First-principles data

According to DFT-r2SCAN, SrCaSnN (Cmcm) has an electron occupation of the 5s subshell per tin atom of 1.6, a centroid of the occupied Sn 5s PDOS (E_F = 0) of -7.21 eV, an electron occupation of the 5p subshell per tin atom of 3.0, a centroid of the occupied Sn 5p PDOS (E_F = 0) of -2.17 eV, an electron occupation of the 2p subshell per nitrogen atom of 4.8 and a centroid of the occupied N 2p PDOS (E_F = 0) of -1.21 eV.

According to r2SCAN+rVV10, C₇H₈N₆O₂S (P1̄) has an electron occupation of the 2p subshell per nitrogen atom of 3.2, a band center ε_2p − E_VBM of occupied N states of -5.16 eV, an electron occupation of the 3p subshell per sulfur atom of 3.9 and a band center ε_3p − E_VBM of occupied S states of -3.63 eV.

At the DFT-r2SCAN level, BaZnPb (P6₃/mmc) shows a rigidity modulus of 25.2 GPa, a Young's modulus of 60.7 GPa, a Poisson ratio of 0.20, a density of 6.87 g/cm^3, an incompressibility K of 33.5 GPa and an elastic anisotropy (universal index) of 0.30.

At the DFT-r2SCAN level, Ra₅SrO₆ (C2/m) shows a splitting of the top two valence bands of 0.12 eV.

At the DFT-r2SCAN level, Zr2TiIn (P4/mmm) shows a formation energy per atom of -0.2 eV per atom.

At the DFT-r2SCAN level, Sc₆CoAg₂ (Amm2) shows a net spin moment of 0.2 μB/atom.

According to r2SCAN+rVV10, SrAg₈Te₆ (R3̄) has an electron occupation of the 4d subshell per silver atom of 9.9, a centroid of the occupied Ag 4d PDOS (E_F = 0) of -4.18 eV, an electron occupation of the 5s subshell per tellurium atom of 1.9, a centroid of the occupied Te 5s PDOS (E_F = 0) of -10.91 eV, an electron occupation of the 5p subshell per tellurium atom of 4.7 and a centroid of the occupied Te 5p PDOS (E_F = 0) of -2.20 eV.

According to DFT-r2SCAN, Mg₂Rh (I4/mmm) has a C11 of 161 GPa, a C12 of 57.4 GPa, a C13 of 55.3 GPa, a C33 of 65.0 GPa, a C44 of 65.5 GPa and a C66 of 65.9 GPa.

According to r2SCAN+rVV10, K₆HBr₃Cl₂ (C2/m) has an electron density-of-states effective mass of 1.2 m0, a conduction band effective density of states N_c at 300 K of 3.5e+19 cm⁻³, an energy separation to the next conduction band of 0.85 eV, an effective mass of a hole (m*_h) of 25 m0, a m_h* (DOS) of 17 m0 and a N_v at 300 K of 1.8e+21 cm⁻³.

According to DFT-r2SCAN, La₅Ni₆In₁₁ (Cmmm) has a DOS at the Fermi level of 0.33 per eV per atom.

At the DFT-r2SCAN level, Pd₁₃Te₂ (P1̄) shows a C45 of -7.3 GPa, a C46 of 0.5 GPa and a C56 of 3.9 GPa.

According to DFT-r2SCAN, Hf₅C₄O (C2/m) has a reflectivity for light of wavelength 450 nm of 31 %, a reflectivity for light of wavelength 550 nm of 29 %, a reflectivity for light of wavelength 633 nm of 32 % and a reflectivity for light of wavelength 650 nm of 33 %.